crystal  functional  remark  thermochemical reaction threshold ΔE(0 K) [eV]
the gas-phase ion-pair formation e⁻ + Al(MeCp) → Al⁺ + MeCp⁻ + e⁻  CCSD(T)//ωB97X-D3(BJ)  not checked against measurements  8.25
electron-attachment-induced CO loss from gas-phase Rh(SiH₃)(CO)₃ giving Rh(SiH₃)(CO)₂⁻  r2SCAN-D4//ωB97X-D3(BJ)  not checked against measurements  -0.28
gas-phase electron-impact dissociative ionization GeI₄ + e⁻ → I⁺ + GeI₃ + 2e⁻  r2SCAN-D4//ωB97X-D3(BJ)  not checked against measurements  12.55
gas-phase ion-pair formation e⁻ + GeMe3(NMe2) → GeMe3⁺ + NMe2⁻ + e⁻  B2GP-PLYP-D3(BJ)//ωB97X-D3(BJ)  not checked against measurements  9.07
the gas-phase dissociative electron attachment e⁻ + Si(OH)3(OMe) → Si(OH)3⁻ + OCH3  CCSD(T)//ωB97X-D3(BJ)  not checked against measurements  4.05
the gas-phase dissociative electron attachment e⁻ + AlMe2(StBu) → AlMe2⁻ + StBu  r2SCAN-D4//ωB97X-D3(BJ)  not checked against measurements  3.10
electron-induced dipolar dissociation (DD) of an isolated VI molecule into V⁺ and I⁻  PBE0-D3(BJ)//ωB97X-D3(BJ)  not checked against measurements  6.82
gas-phase dissociative electron attachment e⁻ + SnMe3(vinyl) → SnMe3 + C2H3⁻  ωB97M-V//ωB97X-D3(BJ)  not checked against measurements  2.61
gas-phase ion-pair formation e⁻ + Zn(CH2SiMe3)Cl → Zn(CH2SiMe3)⁺ + Cl⁻ + e⁻  PBE0-D3(BJ)//ωB97X-D3(BJ)  not checked against measurements  7.97
gas-phase dissociative ionization e⁻ + Mo(EtCp)2H → Mo(EtCp)2 + H⁺ + 2 e⁻  ωB97M-V//ωB97X-D3(BJ)  not checked against measurements  16.09
the gas-phase ion-pair formation e⁻ + TiCp(NH2) → TiCp⁺ + NH2⁻ + e⁻  B2GP-PLYP-D3(BJ)//ωB97X-D3(BJ)  not checked against measurements  9.12
electron attachment to an isolated Hf(SH)₄ molecule with dissociation into neutral Hf(SH)₃ and the SH⁻ anion  r2SCAN-D4//ωB97X-D3(BJ)  not checked against measurements  1.88